Simulation summary

| Crystal | Space group | Method | Result |
|---|---|---|---|
| tetragonal Sc$_2$Rh$_5$AlB$_2$ | P4/mbm | r²SCAN | Rh–B nearest-neighbor distance 2.18 angstrom; Rh–Al nearest-neighbor distance 2.60 angstrom; Sc–B nearest-neighbor distance 2.63 angstrom |
| VW7 | P4/mmm | r²SCAN | L* 79; colour parameter a* 2; b* value 3; CIELAB chroma C* 3 |
| monoclinic Ca$_3$AlSi$_3$ | C2/m | r²SCAN | PDOS(E$_F$) of calcium 3d orbitals per eV per atom of Ca 0.29; PDOS(E$_F$) of aluminum 3p orbitals per eV per atom of Al 0.14; PDOS(E$_F$) of silicon 3p orbitals per eV per atom of Si 0.15 |
| CuAgAuZn | I-4m2 | r²SCAN | L* 95; colour parameter a* -5; b* value 31; CIELAB chroma C* 31 |